Computed values

CuCNSe in R3m was studied in DFT-HSE06, where its hole mass (harmonic mean over directions) equals 0.534 m_e.
Within DFT-PBEsol, a neutral Sr monovacancy in SrPdP in No. 187 (24-atom cell) is found to have a density of states within about 0.4 eV of the Fermi level of 0.557 states/eV per atom.
W substituting for Sc (12-fold site) in Sc₄PdIn₃ in No. 123 (6.25% W) was studied in DFT-r2SCAN, where its density of states within about 0.4 eV of the Fermi level equals 0.742 states/eV per atom.
Within DFT-r2SCAN, Nb₆Al₇ in No. 166 is found to have a density of states within about 0.4 eV of the Fermi level of 0.569 states/eV per atom.